Task: estimate the r2SCAN+rVV10 result for an isolated slab with 6 metal-atom layers built from bulk P42/nmc HfO2 in the (001) orientation (indices w.r.t. 3.6×3.6×5.2 Å cell, O swapped for 2 Cl on both sides, 1× per side per 25 Å²) (remark: not checked against measurements; it may have no barrier to the lower form; only metastable).
Answer: surface stress along the cell's 5.04 Å edge (positive if tensile) -5.66 N/m, surface stress perpendicular to the cell's 5.04 Å edge (positive if tensile) -6.03 N/m and magnitude of the shear surface stress along the cell's 5.04 Å edge 0.89 N/m